Computed values

compound	case	theory	remark	ΔE_diss(0 K) [eV]
dissociation of BH3(AsH3) into BH2(AsH3) and H in the gas phase	-	B2GP-PLYP-D3(BJ)//ωB97X-D3(BJ)	not checked against measurements	3.99
gas-phase dissociation MoO2Cl2(NHMe2) → MoOCl2(NHMe2) + O	-	ωB97M-V//ωB97X-D3(BJ)	not checked against measurements; a ground state's spin is unsure	5.30
gas-phase dissociation GeH3(iBu) → GeH3 + iBu	-	CCSD(T)//ωB97X-D3(BJ)	not checked against measurements	3.24
dissociation of POCl2 into POCl and Cl in the gas phase	-	PBE0-D3(BJ)//ωB97X-D3(BJ)	not checked against measurements	1.87
dissociation of SnH3(NH2) into SnH2(NH2) and H in the gas phase	-	PBE0-D3(BJ)//ωB97X-D3(BJ)	not checked against measurements	2.95
gas-phase dissociation MoO2(acac) → MoO(acac) + O	acac: acetylacetonato	B2GP-PLYP-D3(BJ)//ωB97X-D3(BJ)	not checked against measurements; a ground state's spin is unsure	6.68
dissociation of CF3CH2 into CF3CH and H in the gas phase	parent molecule: 2,2,2-trifluoroethyl radical	CCSD(T)//ωB97X-D3(BJ)	not checked against measurements	4.78
the gas-phase dissociation CF3OCHF2 → CHF2OCF2 + F	parent molecule: difluoromethyl trifluoromethyl ether	PBE0-D3(BJ)//ωB97X-D3(BJ)	not checked against measurements	5.27
dissociation of LuF3 into LuF2 and F in the gas phase	-	r²SCAN-D4//ωB97X-D3(BJ)	not checked against measurements	6.43
gas-phase dissociation SiHMeCl → SiMeCl + H	-	r²SCAN-D4//ωB97X-D3(BJ)	not checked against measurements	2.66
dissociation of NbF4(NCO) into NbF3(NCO) and F in the gas phase	-	B2GP-PLYP-D3(BJ)//ωB97X-D3(BJ)	not checked against measurements	5.21
gas-phase dissociation BMeI2 → BMeI + I	-	B2GP-PLYP-D3(BJ)//ωB97X-D3(BJ)	not checked against measurements	3.49